Calculated properties

[DFT-HSE06] low quartz (SiO₂), Sn-on-Si substitution next to a vacancy on the O sublattice, charge -1, spin 1/2, about C1 symmetry, nucleus: O with 1 Si at 1.58 Å and 1 Sn at 2.02 Å, 2.02 Å from the atom with the most spin: net p spin on the atom (in its PAW sphere) = 0.017 electrons